DFT results

Calculations on Zn$_{2}$SnO$_{4}$ (P$_{4122}$) with 6.25% Zr substitution for Zn (1.5×10²¹ cm⁻³) (neutral dopant in a periodic supercell, site coordinated by 6 O, undoped r2SCAN lattice parameters, site symmetry 2, without SOC) with TASK on r²SCAN geometries (remark: not checked against measurements; another form is close in energy, and other methods may prefer it) yield a band centre of the second-lowest Zr d impurity band in the conduction band above the VBM of 5.31 eV, an E − E$_{V}$ at the bottom of the second-lowest Zr d conduction-band level of 4.94 eV, a top of the second-lowest Zr d sub-band lying in the conduction band relative to the valence band maximum of 5.72 eV, a filling of the second-lowest Zr d level in the conduction band of 0.0 % and a share on Zr of the second-lowest Zr d level in the conduction band of 56 %.